monoclinic AuCu2Sr8 (space group C2/m, no. 12) / r2SCAN / volume 43.7 Å³/atom
orthorhombic Sn2Ni5La (space group Immm, no. 71) / r2SCAN / bare plasma frequency ωpl 3.29 eV / √⟨v_F²⟩ 2.78 ×10⁵ m/s / ρ0 × λ 14.0 ×10⁻¹⁶ Ω m² / lowest plasma frequency ωp 2.83 eV / ħω_p (max) 3.95 eV / electrical resistivity times electron mean free path (ρ·λ) for transport along the best axis 9.86 ×10⁻¹⁶ Ω m²
trigonal TiTlCsF6 (space group P312, no. 149) / r2SCAN / mh (∥ ab) 6.4 mₑ / effective mass of holes in the c direction 30 mₑ
rhombohedral GaZnTlO4 (space group R3m, no. 160) / r2SCAN / conduction-band effective mass parallel to the ab plane 0.19 mₑ / electron effective mass along c 0.20 mₑ
tetragonal Ir6RhV (space group P4/mmm, no. 123) / r2SCAN / optical absorption per unit volume of a small spherical particle in water between 400 and 700 nm 6.8 μm²/μm³ / optical absorption per unit volume of a small spherical particle in water between 700 and 1350 nm 2.3 μm²/μm³
tetragonal Ga2AgLiTe4 (space group I-4, no. 82) / r2SCAN+rVV10 shifted to the HSE06 gap / ordinary refractive index at 589 nm 3.33 / refractive index at 589 nm for light polarized along c 3.35
monoclinic YRbCs2Br6 (space group P2_1/c, no. 14) / r2SCAN+rVV10 / electron effective mass in a direction tilted 2 degrees from the perpendicular to the ab plane 2.5 mₑ / electron effective mass along b 3.5 mₑ / electron effective mass in a direction tilted 2 degrees from the a axis 5.6 mₑ
orthorhombic Co2HfSiC (space group Cmcm, no. 63) / r2SCAN / density of states at the Fermi level with spin-orbit coupling 0.32 per eV per atom / atomisation energy per atom including spin-orbit effects 6.00 eV per atom
monoclinic InNi2Mg8 (space group C2/m, no. 12) / r2SCAN / absolute value of eQV_zz/h at the indium nucleus 136 MHz / highest In NQR frequency 21.1 MHz
La6RuIr2Pt (space group R3) / r2SCAN / main component Vzz of the EFG tensor at Ru -4.99 ×10²¹ V/m² / ruthenium electric field gradient (EFG) asymmetry parameter 0.00 / absolute value of eQV_zz/h at the ruthenium nucleus 55.5 MHz / highest Ru NQR frequency 16.6 MHz
Mg2MnSc2S6 (space group C2/m) / r2SCAN / hole effective mass mh* at 11° from the (100) normal 5.2 mₑ / hole effective mass perpendicular to that direction 3.2 mₑ
triclinic LiH4IO6·H2O (space group P-1, no. 2) / r2SCAN+rVV10 / B0 37 GPa